Calculated properties

Compound  System  Theory  Remark  Core-level Ta 4f7/2 binding-energy shift (relative to the substrate's own line) [eV]  Initial-state part of the Ta 4f7/2 shift (relative to the substrate's own line) [eV]  Final-state (screening) part of the Ta 4f7/2 shift (relative to the substrate's own line) [eV]
bare cubic TaN(100), distorted  surface Ta atom (bonded to 5 N, and to F of the adsorbate; 0.5 Å below the adsorbate-free surface's top heavy atom; one of 2 alike) beside reacted NF3 (split into N (on Ta) and 3 × F (on Ta)), coverage 0.65 per nm²  r²SCAN ΔSCF on r²SCAN+rVV10 geometries  its lab check passed, but had no case like this; the thin slab distorts; the surface is metastable, as it has a lower form; the slab is probably too thin, so it may be 0.4 eV off; other products may be lower  0.32  0.20  0.12